Calculated properties

## Ca$_3$Ni$_4$Si$_2$ (No. 12)
DFT (r2SCAN) results
states at the Fermi level per eV per atom of its element (Ca 3d): 0.23
states at the Fermi level per eV per atom of its element (Ni 3d): 0.49
states at the Fermi level per eV per atom of its element (Si 3p): 0.42

## TaFe$_4$Ru (No. 216)
DFT (r2SCAN) results
unscreened plasma energy of free electrons: 3.42 eV
lowest plasmon: 9.83 eV
sunlight absorbed by an opaque piece: 40 %
daylight through a 10 nm film: 14 %
mean interband ε2 from 800 to 2500 nm: 45

## TlHSeO4 (P21/m)
r2SCAN + spin-orbit coupling results
valence spin splitting: 0.00 meV
valence spin splitting coefficient α: 0.00 eV Å
conduction spin splitting: 0.00 meV
conduction spin splitting coefficient α: 0.00 eV Å

## C$_{24}$H$_{20}$Br$_2$O$_6$ (No. 2)
r2SCAN+rVV10 shifted to the HSE06 gap results
refractive index at 589 nm (at 37° from c): 1.70
refractive index at 589 nm (at 40° from b): 2.04
refractive index at 589 nm (at 33° from a): 2.17

## chromic sulfide (No. 166)
r2SCAN+rVV10 shifted to the HSE06 gap results
theoretical onset above band gap: 0.26 eV
onset of direct absorption at 10 per μm: 2.52 eV
direct absorption at 589 nm: 0.00 per μm
efficiency of an ideal solar cell 0.5 μm thick by direct absorption: 12.9 %

## CaY$_2$Te$_4$ (No. 74)
r2SCAN+rVV10 results
shear modulus: 25.1 GPa
Young's modulus: 61.5 GPa
Poisson ratio: 0.23
density: 5.07 g/cm³
hydrostatic bulk modulus: 37.5 GPa
universal anisotropy index: 0.51

## SrAuF$_4$ (No. 140)
r2SCAN shifted to the HSE06 gap results
onset of direct absorption at 1 per μm: 3.11 eV
theoretical onset above band gap: 0.05 eV
onset of direct absorption at 10 per μm: 3.11 eV
direct absorption at 589 nm: 0.00 per μm
efficiency of an ideal solar cell 0.5 μm thick by direct absorption: 0.8 %

## Ti$_8$WBi$_2$ (No. 12)
DFT (r2SCAN) results
resistivity times mean free path along worst axis: 97.1 ×10⁻¹⁶ Ω m²

## Ti8NiSn2 (Cm)
DFT (r2SCAN) results
electrons per atom (filled shells, Sn 5p): 3.3
band centre from the Fermi level (filled shells, Sn 5p): -3.13 eV

## NaLa(CO3)2 (Pmc21)
r2SCAN shifted to the HSE06 gap results
refractive index at long wavelengths: 1.67
electronic permittivity: 2.78
refractive index at 589 nm: 1.68
birefringence at long wavelengths: 0.129
birefringence at 589 nm: 0.134
Abbe number: 65

## Li$_2$Sr$_2$AsP (No. 187)
DFT (r2SCAN) results
hole mass (in the ab plane): 0.49 m_e
hole mass (along c): 0.65 m_e

## Ba$_4$PtAg (No. 123)
DFT (r2SCAN) results
volume: 41 Å³ per atom